First-principles data

Formula; Symmetry; Method; Result
CuInZrS3; Cmcm; r²SCAN; bulk modulus 42 GPa
Sr3Ag2I8; No. 12; r2SCAN+rVV10; "mean Bader charge (Ag) 0.34 e; mean Bader charge (Sr) 1.54 e; mean Bader charge (I) -0.66 e"
Bi3HfNbO9; No. 4; r²SCAN; formation energy -2.26 eV per atom
Ca4InBi; No. 123; r²SCAN; states at the Fermi level 0.069 per eV per atom
Ti3Mn2Ga3; P-62m; r²SCAN; calculated band gap 0.00 eV
NSe2; No. 1; r2SCAN+rVV10; "mean Bader basin volume (N) 18.8 Å³; mean Bader basin volume (Se) 32.4 Å³"
NaAcS2; I41/amd; r2SCAN+rVV10; "electron mass (in the ab plane) 0.88 m_e; electron mass (along c) 0.52 m_e"
Rh5IrAl6; No. 65; r²SCAN; "shear modulus 114 GPa; Young's modulus 292 GPa; Poisson ratio 0.28; density 9.08 g/cm³; hydrostatic bulk modulus 221 GPa; universal anisotropy index 0.07"
KBr7; Cmcm; r2SCAN+rVV10; volume 34.5 Å³ per atom
Eu2V2O7; No. 12; r²SCAN; "field gradient Vzz (V) 2.68 ×10²¹ V/m²; field gradient's asymmetry (V) 0.18; quadrupole coupling size (V) 3.37 MHz; highest NQR line (V) 0.719 MHz"
CrFeSb; No. 216; r²SCAN; "mean Bader basin volume (Cr) 13.7 Å³; mean Bader basin volume (Fe) 14.5 Å³; mean Bader basin volume (Sb) 26.7 Å³"
MgIn2Sn; No. 123; r²SCAN; "reflectance (450 nm) 85 %; reflectance (550 nm) 87 %; reflectance (633 nm) 84 %; reflectance (650 nm) 84 %"
CaNi3B2; P6422; r²SCAN; calculated band gap 0.00 eV
CsRbAl2Br8; No. 148; HSE06; "calculated least direct gap 5.69 eV; calculated band gap with spin-orbit coupling 5.57 eV; calculated least direct gap with spin-orbit coupling 5.57 eV"
Ba2Pt4Ge3As; No. 115; r²SCAN; "mean Bader charge (Ba) 1.31 e; mean Bader charge (Pt) -0.87 e; mean Bader charge (Ge) 0.30 e; mean Bader charge (As) -0.06 e"
Sr2PtSn3; No. 8; r²SCAN; "states at the Fermi level per eV per atom of its element (Sr 4d) 0.23; states at the Fermi level per eV per atom of its element (Pt 5d) 0.16; states at the Fermi level per eV per atom of its element (Sn 5s) 0.046; states at the Fermi level per eV per atom of its element (Sn 5p) 0.29"
Pd7AgGa2; No. 139; r²SCAN; "colour CIELAB (L*) 80; colour CIELAB (a*) -1; colour CIELAB (b*) 5; colour CIELAB (C*) 5"
LiPtBi2; No. 164; r²SCAN; calculated band gap with spin-orbit coupling 0.00 eV
CrRuF6; R-3; r2SCAN+U; "energy above hull 12 meV/atom; density 4.65 g/cm³"
C9H3Co2FO6; No. 15; r2SCAN+rVV10 shifted to the HSE06 gap; "refractive index at long wavelengths 1.73; electronic permittivity 3.01; refractive index at 589 nm 1.76; birefringence at long wavelengths 0.283; birefringence at 589 nm 0.305; Abbe number 35"
Fe(TeO3)F; No. 14; r2SCAN+U; elastic constant (C46) 0.6 GPa
Mg4CuAg2; No. 166; r²SCAN; "absorption of a small sphere in water (400 to 700 nm) 16 μm²/μm³; absorption of a small sphere in water (700 to 1350 nm) 2.2 μm²/μm³"
Y4Rh3Ag; P4/mmm; r²SCAN; "electrons per atom (filled shells, Y 4d) 2.0; band centre from the Fermi level (filled shells, Y 4d) -2.39 eV; electrons per atom (filled shells, Rh 4d) 8.4; band centre from the Fermi level (filled shells, Rh 4d) -2.50 eV; electrons per atom (filled shells, Ag 4d) 9.7; band centre from the Fermi level (filled shells, Ag 4d) -5.24 eV"
K2SnCl4; Cmmm; r2SCAN+rVV10; mean electron effective mass 0.96 electron masses